PtAl4Ge (P4/mmm), (101) slab, 10.3 Å film
functional: HSE
remark: doubtful
workfunction: 3.96 eV

Ag2TeI4 (I4/m), (101) surface, 11.0 Å film
functional: HSEsol
VBM depth below vacuum: 6.17 eV

MgAgPdAl2 (P-1)
functional: GGA-PBEsol
average volume per atom: 16.5 Å³/atom

TiPt3Te8 (P-3m1)
functional: optB86b-vdW
mean density of states in a window of roughly ±0.4 eV centred on EF: 0.512 states/eV per atom

ZrMn2P2 (I4/mmm)
functional: r²SCAN
mean density of states in a window of roughly ±0.2 eV centred on EF: 0.738 states/eV per atom

SnSi2Ge3 (C2/m), (100) surface, 17.2 Å film, hydrogen-capped
functional: r²SCAN
excess energy per unit surface area vs. the bulk and free H2 molecules: 0.507 J/m²

Hf2TiRh3 (P4/mmm), (101) slab, 8.8 Å film
functional: optB88-vdW
workfunction: 4.21 eV

Pb4ZnSnHg2Te8 (C2/m)
functional: PET-MAD-S 1.6 (machine-learned potential)
average volume per atom: 31.5 Å³/atom

Mg2La4HgSn (Pmmm)
functional: r2SCAN+D3(BJ)
mean density of states in a window of roughly ±0.4 eV centred on EF: 0.876 states/eV per atom

1T-HfTe2 (P-3m1), Ru_Hf, 1 in 9
functional: r²SCAN
remark: doubtful: it includes the strain energy of another functional's geometry
substitution energy E_sub: 3.15 eV

Nb2NiGe2 (C2/m), (100) surface, 17.1 Å film
functional: r²SCAN
mean density of states in a window of roughly ±0.2 eV centred on EF: 0.433 states/eV per atom

Sn5Se5S (C2/m)
functional: GGA-PBEsol
compression modulus: 49 GPa

ZrSe2Cl2 (C2/m), 2D form, 1 layer
functional: r2SCAN+D3(BJ)
cleaving energy: 0.26 J/m²

FePt2Ga (I4/mmm)
functional: HSE
remark: doubtful: it includes the strain energy of another functional's geometry
E_f: -0.68 eV/atom

V4W3 (I4/mmm), (101) slab, 9.1 Å film
functional: v2-sregTM
calculated bandgap energy: 0.00 eV

HfZrCuSi4 (Cmcm), (001) surface, 5.5 Å film
functional: HISS
remark: doubtful: it includes the strain energy of another functional's geometry
surface energy γ: 2.05 J/m²